{"compound": "trigonal Ir2CoAl", "space_group": "P3m1", "method": "PET-OMat-S (machine-learned potential)", "volume per atom [A^3/atom]": 13.5}